First-principles data

formula, symmetry, functional, result
CsCuScS₃, Cmcm, r²SCAN, nearest-neighbour bond length d(Cu–S) 2.27 angstrom; nearest-neighbour bond length d(Sc–S) 2.59 angstrom; nearest-neighbour bond length d(Cs–S) 3.56 angstrom
MoNi₁₂Ge₃, P4/mmm, r²SCAN, nearest-neighbour bond length d(Ni–Ge) 2.46 angstrom; d_NN(Ni–Ni) 2.50 angstrom; nearest-neighbour bond length d(Mo–Ni) 2.51 angstrom
Rb₃Co(NO₃)Cl₄, Pnma, r²SCAN+U, nearest-neighbour bond length d(N–O) 1.25 angstrom; nearest-neighbour bond length d(Co–Cl) 2.27 angstrom; nearest-neighbour bond length d(Rb–O) 2.85 angstrom
CeNi(BO₃)₂, R3̄, r²SCAN+U, nearest-neighbour bond length d(B–O) 1.38 angstrom; nearest-neighbour bond length d(Ni–O) 2.08 angstrom; nearest-neighbour bond length d(Ce–O) 2.29 angstrom
Cs3Rb2I5, C2/m, r²SCAN+rVV10, nearest-neighbour bond length d(Rb–I) 3.68 angstrom; nearest-neighbour bond length d(Cs–I) 3.79 angstrom
Cs2NaInBr4, P2/m, r²SCAN+rVV10, nearest-neighbour bond length d(Na–Br) 3.07 angstrom; nearest-neighbour bond length d(In–Br) 3.27 angstrom; nearest-neighbour bond length d(Cs–Br) 3.48 angstrom
CaFe3Si4O12, C2, r²SCAN+U, nearest-neighbour bond length d(Si–O) 1.59 angstrom; nearest-neighbour bond length d(Fe–O) 2.02 angstrom; nearest-neighbour bond length d(Ca–O) 2.28 angstrom
RbPb₂YCl₈, P2/m, r²SCAN+rVV10, nearest-neighbour bond length d(Y–Cl) 2.64 angstrom; nearest-neighbour bond length d(Pb–Cl) 2.81 angstrom; nearest-neighbour bond length d(Rb–Cl) 3.12 angstrom
Rb2VSe3, C2/m, r²SCAN+rVV10, nearest-neighbour bond length d(V–Se) 2.27 angstrom; nearest-neighbour bond length d(Rb–Se) 3.37 angstrom
KBe₂GaCl₆, C2/c, r²SCAN+rVV10, nearest-neighbour bond length d(Be–Cl) 1.95 angstrom; nearest-neighbour bond length d(Ga–Cl) 2.97 angstrom; nearest-neighbour bond length d(K–Cl) 3.23 angstrom
C₃H₁₁IN₂, P2₁/c, r²SCAN+rVV10, nearest-neighbour bond length d(H–N) 1.02 angstrom; nearest-neighbour bond length d(C–H) 1.09 angstrom; nearest-neighbour bond length d(H–I) 2.55 angstrom
V₃Sn, Cmcm, r²SCAN, d_NN(V–V) 2.46 angstrom; nearest-neighbour bond length d(V–Sn) 2.75 angstrom